Simulation summary

We ran HSE06 on interstitial Al in wurtzite AlN (P63mc) (charge +2, spin 1/2, about C3v symmetry, nucleus: N with 4 Al at 1.88 to 1.90 Å, 4.72 Å from the atom with the most spin, mean of 3 alike) (remark: this charge is never the stable one; rough, as it's sensitive to the k-mesh) and found that its principal ¹⁴N hyperfine value (smallest in size) is 2.91 MHz, its principal ¹⁴N hyperfine value (middle in size) is 2.92 MHz, its principal ¹⁴N hyperfine value (largest in size) is 3.34 MHz and its core-polarization part of the isotropic ¹⁴N hyperfine coupling is -0.04 MHz.

When the vacancy-magnesium pair (V_N–Mg_Si) in β-Si3N4 (charge 0, spin 1/2, on the N site with 3 Si at a mean 1.73 Å, about Cs symmetry, nucleus: N with 3 Si at 1.69 to 1.77 Å, 4.64 Å from the atom with the most spin) is calculated with HSE06 (remark: this charge is never the stable one), the principal ¹⁴N hyperfine value (smallest in size) is 12.2 MHz, the principal ¹⁴N hyperfine value (middle in size) is 12.4 MHz, the principal ¹⁴N hyperfine value (largest in size) is 19.8 MHz and the core-polarization part of the isotropic ¹⁴N hyperfine coupling is -2.22 MHz.

We ran HSE06 on hydrogen at an interstitial site (H_i) in BN (F-43m) (charge 0, spin 1/2, about C3v symmetry, nucleus: N with 4 B at 1.55 to 1.56 Å, 3.66 Å from the atom with the most spin, mean of 3 alike) and found that its principal ¹⁴N hyperfine value (smallest in size) is 8.04 MHz, its principal ¹⁴N hyperfine value (middle in size) is 8.06 MHz, its principal ¹⁴N hyperfine value (largest in size) is 9.45 MHz and its core-polarization part of the isotropic ¹⁴N hyperfine coupling is -0.24 MHz.

When the nitrogen-aluminum pair (N_i–Al_Ga) in hexagonal GaN (charge +1, spin 1, about Cs symmetry, nucleus: N with 1 N at 1.26 Å, 1 Al at 1.90 Å and 1 Ga at 1.98 Å, part of the defect, 1.26 Å from the atom with the most spin) is calculated with HSE06, the principal ¹⁴N hyperfine value (smallest in size) is 8.39 MHz, the principal ¹⁴N hyperfine value (middle in size) is -12.4 MHz, the principal ¹⁴N hyperfine value (largest in size) is 35.0 MHz and the core-polarization part of the isotropic ¹⁴N hyperfine coupling is -21.9 MHz.

We ran HSE06 on the nitrogen-boron pair (N_C–B_C) in 4H-SiC (P6_3mc) (4H polytype, charge +1, spin 1/2, on the hexagonal site of C and the quasi-cubic site of C, about C1 symmetry, nucleus: N with 4 Si at 1.89 to 1.91 Å, part of the defect, 3.09 Å from the atom with the most spin) and found that its principal ¹⁴N hyperfine value (smallest in size) is -0.45 MHz, its principal ¹⁴N hyperfine value (middle in size) is 0.46 MHz, its principal ¹⁴N hyperfine value (largest in size) is -0.60 MHz and its core-polarization part of the isotropic ¹⁴N hyperfine coupling is -0.29 MHz.

We ran HSE06 on aluminum replacing silicon (Al_Si) in Si2N2O (Cmc2_1) (charge +1, spin 1, about C1 symmetry, nucleus: N with 2 Si at 1.76 to 1.77 Å and 1 Al at 1.90 Å, with the most spin, mean of 2 alike) and found that its principal ¹⁴N hyperfine value (smallest in size) is -5.71 MHz, its principal ¹⁴N hyperfine value (middle in size) is -6.20 MHz, its principal ¹⁴N hyperfine value (largest in size) is 47.8 MHz and its core-polarization part of the isotropic ¹⁴N hyperfine coupling is -17.8 MHz.

We ran HSE06 on N on O's site in wurtzite ZnO (P63mc) (charge +2, spin 1/2, about Cs symmetry, nucleus: N with 1 O at 1.36 Å and 3 Zn at 1.93 to 2.13 Å, part of the defect and with the most spin) (remark: this charge is never the stable one) and found that its principal ¹⁴N hyperfine value (smallest in size) is -6.22 MHz, its principal ¹⁴N hyperfine value (middle in size) is -8.37 MHz, its principal ¹⁴N hyperfine value (largest in size) is 74.2 MHz and its core-polarization part of the isotropic ¹⁴N hyperfine coupling is -27.1 MHz.

When nitrogen at an interstitial site (N_i) in alpha-quartz SiO2 (P3_221) (charge 0, spin 1/2, about C1 symmetry, nucleus: N with 1 O at 1.31 Å and 2 Si at 1.74 Å, part of the defect, 1.31 Å from the atom with the most spin) is calculated with HSE06, the principal ¹⁴N hyperfine value (smallest in size) is -8.86 MHz, the principal ¹⁴N hyperfine value (middle in size) is -9.36 MHz, the principal ¹⁴N hyperfine value (largest in size) is 49.4 MHz and the core-polarization part of the isotropic ¹⁴N hyperfine coupling is -18.8 MHz.

When the zinc-nitrogen pair (Zn_Ga–N_O) in InGaZnO4 (P2/m) (Ga and Zn ordered in rows, charge +3, spin 1/2, on the O site with 1 Ga and 3 In at a mean 2.15 Å, about C1 symmetry, nucleus: N with 2 O at 1.34 to 1.35 Å and 1 In at 2.28 Å, part of the defect and with the most spin) is calculated with HSE06, the principal ¹⁴N hyperfine value (smallest in size) is 3.12 MHz, the principal ¹⁴N hyperfine value (middle in size) is 4.53 MHz, the principal ¹⁴N hyperfine value (largest in size) is 119 MHz and the core-polarization part of the isotropic ¹⁴N hyperfine coupling is -37.9 MHz.

We ran HSE06 on interstitial N in monoclinic HfO2 (P21/c) (charge 0, spin 1/2, about C1 symmetry, nucleus: N with 1 O at 1.39 Å and 3 Hf at 2.19 to 2.77 Å, part of the defect and with the most spin) and found that its principal ¹⁴N hyperfine value (smallest in size) is -11.6 MHz, its principal ¹⁴N hyperfine value (middle in size) is -14.4 MHz, its principal ¹⁴N hyperfine value (largest in size) is 102 MHz and its core-polarization part of the isotropic ¹⁴N hyperfine coupling is -38.2 MHz.

We ran HSE06 on nitrogen replacing oxygen (N_O) in C-type Y2O3 (charge +2, spin 1/2, about C1 symmetry, nucleus: N with 1 O at 1.38 Å and 3 Y at 2.30 to 2.58 Å, part of the defect and with the most spin) and found that its principal ¹⁴N hyperfine value (smallest in size) is -12.3 MHz, its principal ¹⁴N hyperfine value (middle in size) is -14.9 MHz, its principal ¹⁴N hyperfine value (largest in size) is 90.0 MHz and its core-polarization part of the isotropic ¹⁴N hyperfine coupling is -34.1 MHz.

When nitrogen replacing oxygen (N_O) in B1 MgO (charge +2, spin 1/2, about C2v symmetry, nucleus: N with 1 O at 1.46 Å and 4 Mg at 1.98 to 2.33 Å, part of the defect and with the most spin) is calculated with HSE06 (remark: this charge is never the stable one), the principal ¹⁴N hyperfine value (smallest in size) is -14.8 MHz, the principal ¹⁴N hyperfine value (middle in size) is -15.7 MHz, the principal ¹⁴N hyperfine value (largest in size) is 98.5 MHz and the core-polarization part of the isotropic ¹⁴N hyperfine coupling is -37.3 MHz.

When N on O's site in theta-Al2O3 (C2/m) (charge 0, spin 1/2, on the O site with 3 Al at a mean 1.79 Å, about Cs symmetry, nucleus: N with 3 Al at 1.82 to 1.91 Å, part of the defect and with the most spin) is calculated with HSE06, the principal ¹⁴N hyperfine value (smallest in size) is -15.7 MHz, the principal ¹⁴N hyperfine value (middle in size) is -15.9 MHz, the principal ¹⁴N hyperfine value (largest in size) is 104 MHz and the core-polarization part of the isotropic ¹⁴N hyperfine coupling is -39.2 MHz.